r²SCAN+U+rVV10 predicts that MnGe3Br8 in R-3m has a shear modulus G of 10.2 GPa, a Young's modulus of elasticity of 26.2 GPa, a Poisson ratio of 0.28, a density ρ of 4.39 g/cm^3, a B of 18.5 GPa and a Ranganathan–Ostoja-Starzewski anisotropy index of 1.4. r²SCAN+rVV10 shifted to the HSE06 gap gives the radium calcium magnesium phosphide RaCaMgP2 in Cmc21 a theoretical excess of the optical onset over the energy gap of 0.64 eV, an absorption threshold for vertical transitions at α = 10 μm⁻¹ of 2.53 eV, a linear absorption coefficient (direct transitions, 589 nm) of 1.6 per μm and an ideal solar cell efficiency for a 0.5 μm thick absorber with direct absorption only of 19.1 %. r2SCAN gives Nb4ZnC2As in P-6m2 a shear modulus G of 114 GPa, a Young's modulus of elasticity of 284 GPa, a Poisson ratio of 0.24, a density ρ of 7.70 g/cm^3, a B of 181 GPa and a Ranganathan–Ostoja-Starzewski anisotropy index of 0.18. r²SCAN+rVV10 gives the barium platinum antimonide Ba3Pt2Sb3 in Cmcm a wavelength of the dip in R(λ) of 390 nm and a R_min at the reflectivity dip of 31 %. r2SCAN gives the strontium palladium silicide Sr2Pd2Si in C2/c a spectral width of the hyperbolic regime of 0.01 eV and an average interband contribution to Im(ε) in the 800–2500 nm range of 25. r2SCAN predicts that ScTi2NiCu2Al3 in Amm2 has an interband imaginary permittivity ε″ at 3 eV of 14 and an interband imaginary permittivity ε″ at 5 eV of 11. r²SCAN+rVV10 predicts that Sr2PtSbN in P4/mmm has a CIE 1976 lightness of 75, a CIELAB a* of -4, a b* value of 2 and a C* (CIELAB color) of 4. r2SCAN predicts that the radium calcium indium oxide RaCa2In6O12 in P-6 has a basal-plane hole effective mass of 6.0 m_e and a hole mass parallel to the c-axis of 6.4 m_e. r2SCAN gives Sr2Cu2SbAs in P-6m2 a first-neighbor distance r(Cu–As) of 2.53 Å, a first-neighbor distance r(Cu–Sb) of 2.53 Å and a first-neighbor distance r(Sr–Cu) of 3.29 Å. r2SCAN predicts that the tantalum aluminum boride TaAlB4 in P6/mmm has a 5d-projected electron count per Ta site in the occupied bands of 3.9, an occupied Ta 5d band centre relative to E_F of -4.37 eV, a 3p-projected electron count per Al site in the occupied bands of 1.4, an occupied Al 3p band centre relative to E_F of -9.01 eV, a 2p-projected electron count per B site in the occupied bands of 2.7 and an occupied B 2p band centre relative to E_F of -6.26 eV. r2SCAN predicts that the cobalt palladium platinum silicide Co2PdPtSi2 in P4mm has a mean Co spin moment together with the spin it induces in its surroundings of 0.27 μ_B. HSE06 gives the thallium yttrium chloride TlYCl4 in C2/c a theoretical E_g of 4.94 eV. r2SCAN gives ordered Hf0.1875Zr0.8125 in Amm2 a ρλ along the worst axis of 18.4 ×10⁻¹⁶ Ω m². r2SCAN predicts that the lithium titanium osmium oxide Li4TiOsO6 in C2 has a m_e* of 17.00 m_e. r²SCAN+rVV10 gives the rubidium magnesium sulfide Rb2Mg3S4 in Ibam a hole mass parallel to the c-axis of 1.0 m_e, a hole effective mass along a of 2.9 m_e and a hole eff. mass (b direction) of 3.8 m_e. r²SCAN+rVV10 gives BaMnZnP in P4/nmm a first-neighbor distance r(Mn–P) of 2.43 Å, a nearest-neighbour Zn–Zn distance of 2.81 Å and a first-neighbor distance r(Ba–P) of 3.29 Å.